{"compound": "Hf4TiN5(001)", "space_group": "I4/m", "system": "8.9 Å film", "method": "r²SCAN", "γ_surf [J/m^2]": 1.64}
{"compound": "Sc3Cu2Al7", "space_group": "C2/m", "system": "Ge at the Al position (GeAl) (6-fold site), 1 in 21", "method": "HSE06", "average DOS within approximately ±0.4 eV of the Fermi level [states/eV per atom]": 0.300}
{"compound": "ScZrZn2", "space_group": "Cmcm", "method": "PBEsol", "average volume per atom [A^3/atom]": 17.9}
{"compound": "cesium tetrafluoroarsenite(100)", "space_group": "C2", "system": "11.4 Å film", "method": "HSEsol+SOC", "calculated Eg^dir [eV]": 6.307}
{"compound": "MoSi3C4(010)", "space_group": "Cm", "system": "4.6 Å film", "method": "HSE06", "VBM depth below vacuum [eV]": 4.97}
{"compound": "tantalum monoboride(100)", "space_group": "Cmcm", "system": "4.9 Å film", "method": "PBEsol", "average DOS within approximately ±0.2 eV of the Fermi level [states/eV per atom]": 0.698}
{"compound": "Ra2MgMoO6", "space_group": "Fm-3m", "method": "r²SCAN", "unit-cell parameter a [Å]": 8.226}
{"compound": "Sr2InSn", "space_group": "Fm-3m", "system": "neutral vacancy on the Sn sublattice (VSn), 32-atom cell", "method": "r2SCAN+SOC", "average DOS within approximately ±0.4 eV of the Fermi level [states/eV per atom]": 0.577}
{"compound": "alpha-tungsten diphosphide", "system": "Sc at the W position (ScW), 16.7% Sc", "method": "r²SCAN", "remark": "doubtful: the average over energy may be far from the value at the Fermi level itself, and can even change the other way", "average DOS within approximately ±0.4 eV of the Fermi level [states/eV per atom]": 0.284}
{"compound": "WAl", "space_group": "P4/nmm", "method": "SOGGA", "average volume per atom [A^3/atom]": 15.2}
{"compound": "Pt3Ni5GeSi3", "space_group": "Pm", "system": "neutral Pt vacancy (10-fold site), 24-atom cell, from the pure elements", "method": "r2SCAN+SOC", "remark": "doubtful: it includes the strain energy of another functional's geometry", "formation energy [eV]": 1.28}
{"compound": "La2FeCoCGe2", "space_group": "Cm", "system": "(010) surface, 10.1 Å film", "method": "r²SCAN", "average DOS within approximately ±0.2 eV of the Fermi level [states/eV per atom]": 0.692}